compound; space group; method; result; measured
UPb2O5; P2/c, #13; HSE06+D3; "computed minimum vertical gap between the valence and conduction bands 3.06 eV; computed band gap with SOC 2.83 eV; mass per unit volume 9.10 g cm⁻³; energy above the convex hull of competing phases 33 meV per atom"; -
CaMnSiO5; C2/c; B3LYP; "computed minimum vertical gap between the valence and conduction bands 3.64 eV; mass per unit volume 3.80 g cm⁻³; energy above the convex hull of competing phases 32 meV per atom"; -
HgAgI2; P-1, #2; HSE06+D3; "computed minimum vertical gap between the valence and conduction bands 2.76 eV; computed band gap with SOC 2.33 eV; mass per unit volume 7.23 g cm⁻³; energy above the convex hull of competing phases 19 meV per atom"; -
NbInHg2O6; R-3, #148; hybrid DFT (HSE06); "computed minimum vertical gap between the valence and conduction bands 2.64 eV; computed band gap with SOC 2.57 eV"; -
CaSrLi2NaPN4; P21, #4; hybrid DFT (HSE06); "computed minimum vertical gap between the valence and conduction bands 3.54 eV; computed band gap with SOC 3.51 eV; mass per unit volume 3.30 g cm⁻³; energy above the convex hull of competing phases 30 meV per atom"; -
AcY9N10; P4/nmm, #129; DFT (r2SCAN); computed minimum vertical gap between the valence and conduction bands 0.36 eV; -
Mo3NaSe3; P63/m, #176; hybrid DFT (HSE06); computed minimum vertical gap between the valence and conduction bands 0.47 eV; -
LiGeSi3As4; Pbam; hybrid DFT (HSE06); computed minimum vertical gap between the valence and conduction bands 1.69 eV; -
VNb3O10; C2/c, #15; hybrid DFT (HSE06); computed minimum vertical gap between the valence and conduction bands 3.59 eV; -
Rb2Ra2Mn3TeO12; P-3m1; r2SCAN+U; computed minimum vertical gap between the valence and conduction bands 2.98 eV; -
SrLiAs; P63/mmc, #194; hybrid DFT (HSE06); "computed minimum vertical gap between the valence and conduction bands 1.95 eV; computed band gap with SOC 1.77 eV"; -
BeRb2O2; P21/c, #14; hybrid DFT (HSE06); "computed minimum vertical gap between the valence and conduction bands 4.04 eV; computed band gap with SOC 4.00 eV"; -
B3C2N5; P3m1, #156; hybrid DFT (HSE06); computed minimum vertical gap between the valence and conduction bands 2.88 eV; -
ordered Hg0.5Cd1.5GeS4; P-4, #81; HSE06+D3; "computed minimum vertical gap between the valence and conduction bands 2.96 eV; mass per unit volume 4.63 g cm⁻³"; -
HfBaNaSbO6; P4/nmm, #129; hybrid DFT (HSE06); "computed minimum vertical gap between the valence and conduction bands 5.38 eV; mass per unit volume 6.94 g cm⁻³; energy above the convex hull of competing phases 19 meV per atom"; -
almandine (Al2Fe3Si3O12); -; hybrid DFT (HSE06); "computed minimum vertical gap between the valence and conduction bands 3.89 eV; mass per unit volume 4.32 g cm⁻³; energy above the convex hull of competing phases 22 meV per atom"; density = 4.32 g/cm³ (garnet)